Computed values

- I-42d AgAlS2(110) on P-3m1 CaZn2As2(10-11): r2SCAN+rVV10 ideal work of separation (W_sep) 0.60 J m⁻², d_min (film–substrate) 2.35 Å, interface dipole 1.15 eV